{"compound": "NaTlBi2", "space_group": "P4/mmm, tetragonal", "method": "PBEsol, at 300 K with vibrations", "vibrationally corrected PBEsol equilibrium volume at 300 K [Å³ per atom]": 29.75}
{"compound": "Li2CaCeF8", "space_group": "I-4, tetragonal", "method": "r2SCAN+rVV10", "cell volume per atom [Å³ per atom]": 12.1}
{"compound": "SrPd3Ga2", "space_group": "P6/mmm, hexagonal", "method": "r2SCAN", "crystallographic density Dx [g cm⁻³]": 8.19, "E_hull (compound itself excluded from the hull) [meV atom⁻¹]": -57, "E_coh [eV per atom]": 4.11, "electronic DOS g(EF) [per eV per atom]": 0.19}
{"compound": "LaPtSb", "space_group": "F-43m", "method": "HSE06", "calculated E_gap [eV]": 0.78}
{"compound": "Na10Ba2O7", "space_group": "P-3m1, trigonal", "method": "r2SCAN+rVV10", "net magnetization [μ_B/atom]": 0.00}
{"compound": "LaAuSiH", "space_group": "P-3m1, trigonal", "method": "r2SCAN", "resistivity ρ at 300 K [μΩ·cm]": 47.1}
{"compound": "PtAlSi", "space_group": "Pnma, orthorhombic", "method": "r2SCAN", "crystallographic density Dx [g cm⁻³]": 9.17, "E_coh [eV per atom]": 5.23, "electronic DOS g(EF) [per eV per atom]": 0.375}
{"compound": "PbSnTe2", "space_group": "R-3m", "method": "HSE06 with spin-orbit coupling", "HSE06+SOC band gap [eV]": 0.07, "signed inversion gap at the HSE06 level (positive if normal, negative if inverted) [eV]": 0.07}
{"compound": "cubic ZrP", "method": "PBEsol", "superconducting coherence length in the clean limit [nm]": 176, "product λ⟨ω²⟩ of EPC constant and mean square phonon frequency [meV²]": 324, "Fermi-surface variation of the superconducting energy gap Δ [%]": 62, "defect-free London length λL [nm]": 38, "ω_log [meV]": 17.9}
{"compound": "GeNb2Te4", "space_group": "P2_1/c, monoclinic", "system": "orbitals: Ge Nb Te", "method": "r2SCAN+rVV10", "layer exfoliation energy [meV/Å²]": 19.4, "proportion of germanium s states at the top of the valence band of a free-standing single layer [%]": 0.0, "Ge p-orbital character of the VBM in the freestanding monolayer [%]": 0.0, "proportion of niobium s states at the top of the valence band of a free-standing single layer [%]": 0.0, "Nb d-projected weight of the highest occupied states in a free-standing layer [%]": 75, "proportion of tellurium s states at the top of the valence band of a free-standing single layer [%]": 1}
{"compound": "KZnBi", "space_group": "P6_3/mmc, hexagonal", "method": "r2SCAN+rVV10", "calculated E_gap [eV]": 0.00}
{"compound": "CoP2", "space_group": "Pa-3, cubic", "method": "r2SCAN", "crystallographic density Dx [g cm⁻³]": 5.06, "E_hull (compound itself excluded from the hull) [meV atom⁻¹]": 253, "E_coh [eV per atom]": 4.10, "electronic DOS g(EF) [per eV per atom]": 0.96, "expt.": "CoP2 (monoclinic, P21/c): density 5.08 g/cm³ (300 K)"}
{"compound": "SnClF", "space_group": "Aem2, orthorhombic", "method": "r2SCAN", "net magnetization [μ_B/atom]": 0.00}
{"compound": "LuAlGeO5", "space_group": "Pbam, orthorhombic", "method": "r2SCAN", "electron band mass [m0]": 0.39}
{"compound": "NaSiC2", "space_group": "P-3m1, trigonal", "method": "G0W0@r2SCAN, before the exciton", "calculated G0W0 band gap without excitonic effects [eV]": 2.44}
{"compound": "MgAl4Sb5", "space_group": "I-4, tetragonal", "method": "r2SCAN+rVV10", "E_form [eV per atom]": -0.19}